{"compound": "Na2Th3Ge3", "space_group": "P63/mcm", "method": "r2SCAN+rVV10", "ΔE_f [eV per atom]": -0.50}
{"compound": "Co2Ni3Sb (cobalt nickel antimonide)", "space_group": "P6_3/m", "method": "r2SCAN", "ΔE_f [eV per atom]": 0.01}